Simulation summary

Crystal & Symmetry & Case & Method & Remark & Result \\
\hline
monoclinic Rb$_2$Se$_5$ (0 1 0) surface & C2/m, no. 12 & 17.0 Å thick film & PBEsol & - & EA 3.66 eV \\
orthorhombic In$_2$Ce$_3$LaGe$_4$ & Amm2, no. 38 & - & MACE-MPA-0 (machine-learned potential) & - & Voigt–Reuss–Hill shear modulus 30.37 GPa; VRH Young's modulus 77.92 GPa; highest Γ-point phonon frequency of the simulation cell 200.8 cm⁻¹; mixing enthalpy with respect to P4/mbm La$_2$InGe$_2$ and P4/mbm Ce$_2$InGe$_2$ 3.206 meV atom⁻¹; Poisson's ratio (Voigt–Reuss–Hill average) 0.283; polycrystalline P-wave velocity 3.746 km s⁻¹ \\
ScZrIn & P63/mmc & Pb substituting for In, 1 in 12 & r²SCAN & - & ΔE$_{sub}$ -0.11 eV \\
orthorhombic ordered Zr$_{0.5}$Ti$_{0.5}$Ge$_{0.5}$Si$_{1.5}$ & C222$_1$, no. 20 & neutral Zr monovacancy, cell size N$_{atoms}$ = 36 & PBEsol & - & density of states N(E) averaged over approximately E$_F$ ± 0.4 eV 0.428 states/eV per atom \\
2H-WSe$_2$ & - & Ce replacing W, 1 out of 8 & rVV10 & - & unit-cell parameter a 3.431 Å; length of lattice vector c 13.12 Å; average nearest-neighbor distance at the 6-coordinate dopant site 2.774 Å; change in average atomic volume 4.218 % \\
Ti2MoAu & Fm-3m & (110) surface, 6.7 Å film & optB88-vdW & - & E$_{vac}$ − E$_F$ 4.66 eV \\
Ta5W4Zn & P4/mmm & (101) surface, 9.5 Å film & HSE06 & - & density of states N(E) averaged over approximately E$_F$ ± 0.2 eV 0.455 states/eV per atom \\
beta-Nb2C & P-31m & Sn substituting for Nb, 1 in 18 & r²SCAN & - & ΔE$_{sub}$ 3.23 eV \\
triclinic Ti$_3$Pb$_2$O$_8$ & P-1, no. 2 & Ga replacing Pb, 1 out of 4 & vdW-DF-cx & - & cell spin magnetic moment 0.998 Bohr magnetons; maximum spin magnetic moment on a single atom 0.499 Bohr magnetons \\
monoclinic Ga$_2$Ag$_7$Au$_2$ & C2/m, no. 12 & - & PET-MAD-S 1.6 (machine-learned potential) & - & Voigt–Reuss–Hill shear modulus 20.43 GPa; VRH Young's modulus 56.71 GPa; Poisson's ratio (Voigt–Reuss–Hill average) 0.388; polycrystalline P-wave velocity 3.168 km s⁻¹; aggregate shear-wave velocity V$_S$ 1.357 km s⁻¹; θ$_D$^el 175.8 K \\
Sr2RuAlO6 & Fm-3m & neutral Al vacancy, 40-atom cell & LDA & not the ground state; doubtful & cell spin magnetic moment 4.984 Bohr magnetons; maximum spin magnetic moment on a single atom 0.727 Bohr magnetons \\
tetragonal Ga$_4$Ti$_2$Sc (1 0 1) surface & I4/mmm, no. 139 & 4.2 Å thick film & r²SCAN & - & surface energy σ 1.54 J/m² \\
monoclinic Ag$_4$AuPd & C2/m, no. 12 & - & PBEsol & - & lowest zone-center optical phonon frequency (negative if imaginary) 90.37 cm⁻¹ \\
Zr3Pd4 & R-3 & - & r²SCAN & - & unit-cell parameter a 12.56 Å; length of lattice vector c 5.554 Å \\
monoclinic TiS$_2$ & C2/m, no. 12 & 2D sheet, layer number N = 1 & LDA & - & density of states N(E) averaged over approximately E$_F$ ± 0.2 eV 0.218 states/eV per atom \\
hexagonal ZnMg$_5$ (11-20) surface & P-6m2, no. 187 & 9.4 Å thick film & MS0 & doubtful & density of states N(E) averaged over approximately E$_F$ ± 0.2 eV 0.403 states/eV per atom \\